{"formula": "NbNiPt2", "sg": "I-4m2, tetragonal", "xc": "r²SCAN", "heat of formation [eV per atom]": -0.58}
{"formula": "Al6PAs2Sb3", "sg": "P3m1", "case": "+1.5% biaxial strain in the (0001) plane, other dimensions held", "xc": "SCAN+rVV10", "strain-induced change in total energy [meV/atom]": 5.522, "direction-averaged in-plane stress σip (positive for tension) [GPa]": 2.287}
{"formula": "Cl3NaZn", "sg": "R-3, rhombohedral", "xc": "LDA", "CBM effective mass [m₀]": 0.36}
{"formula": "La2MgZn", "sg": "Fm-3m, cubic", "xc": "LDA (VWN)+SOC", "electronic density of states near the Fermi level (within about 0.2 eV) [states/eV per atom]": 0.959, "mean magnitude of the group velocity on the Fermi surface [10⁵ m/s]": 3.718}